Calculations on Ge (Fd-3m) with Mn on 1.56% of the Ge sites (6.8×10²⁰ cm⁻³) (periodic array of neutral dopants, at the undoped r2SCAN lattice, no spin-orbit coupling, conduction band edge taken at L) with TASK on r2SCAN geometries (remark: not checked against measurements; its carriers are neither clearly free nor bound; the valence band edge is ill-defined) yield a mean energy of the second-lowest minority-spin Mn d level in the conduction band (above the valence band edge) of 3.05 eV, a bottom of the second-lowest minority-spin Mn d level in the conduction band (above the valence band edge) of 2.94 eV, a top of the second-lowest minority-spin Mn d level in the conduction band (above the valence band edge) of 3.19 eV, a filling of the second-lowest minority-spin Mn d level in the conduction band of 0.0 % and a share on Mn of the second-lowest minority-spin Mn d level in the conduction band of 39 %.